When Mo2TcH (P-3m1) is calculated with PBEsol, the volume is 11.7 Å³ per atom.